First-principles data

Crystal; Space group; Method; Result
GaSe; C2/m, No. 12; r²SCAN+SOC; "valence-band spin-splitting energy 0.00 meV; valence-band spin-splitting coefficient α 0.00 eV Å; conduction-band spin splitting 0.00 meV; k-linear conduction-band spin-splitting coefficient 0.00 eV Å"
IrSI; Pmmn, No. 59; r²SCAN+SOC; "valence-band spin-splitting energy 0.00 meV; valence-band spin-splitting coefficient α 0.00 eV Å; conduction-band spin splitting 0.00 meV; k-linear conduction-band spin-splitting coefficient 0.00 eV Å"
sperrylite (PtAs2); -; r²SCAN+SOC; "valence-band spin-splitting energy 0.00 meV; valence-band spin-splitting coefficient α 0.00 eV Å; conduction-band spin splitting 0.00 meV; k-linear conduction-band spin-splitting coefficient 0.00 eV Å"
C7H7BrSe; Pna21; r²SCAN+SOC; "valence-band spin-splitting energy 1 meV; conduction-band spin splitting 0.00 meV"
ZnTiAs2O6; Pm, No. 6; r²SCAN+SOC; "valence-band spin-splitting energy 0.00 meV; conduction-band spin splitting 23 meV"
TlClO3; R3m, No. 160; r²SCAN+SOC; "valence-band spin-splitting energy 0.00 meV; conduction-band spin splitting 34 meV; k-linear conduction-band spin-splitting coefficient 0.17 eV Å"
Sr2LuSbO6; R-3; r²SCAN+SOC; "valence-band spin-splitting energy 0.00 meV; valence-band spin-splitting coefficient α 0.00 eV Å; conduction-band spin splitting 0.00 meV; k-linear conduction-band spin-splitting coefficient 0.00 eV Å"
Ba2SrPoO6; R-3, No. 148; r²SCAN+SOC; "valence-band spin-splitting energy 0.00 meV; valence-band spin-splitting coefficient α 0.00 eV Å; conduction-band spin splitting 0.00 meV; k-linear conduction-band spin-splitting coefficient 0.00 eV Å"